First-principles data

Ga DB (As_2O back-bonded) near Al2O3/GaAs(001) with Ga termination, GaAs side, 0.7 Å from interface 1, i.e. the upper (001) face of GaAs with cation termination meeting Al2O3 | HISS (remark: one site in one model; a metastable level in HSE06; the same calculation in HSE06 failed its lab check on Si and SiC) | E(+1/0) − EV, with EV of GaAs: 1.40 eV | E(0/-1) − EV, with EV of GaAs: 1.26 eV